Simulation summary

single Ru-for-Si substitution 0.7 Å under the mixed Si–Ti termination of TiSi(210), axis convention b < c < a
functional: BEEF-vdW on rescaled rev-vdW-DF2 geometries
remark: the same calculation in rev-vdW-DF2 missed its lab check on pure metals
Ru_Si defect formation energy with chemical potentials from solid Ru and solid Si: 1.30 eV
segregation energy E_seg with respect to the same type of site at a depth of 5.0 Å (negative if this site is favoured): -0.26 eV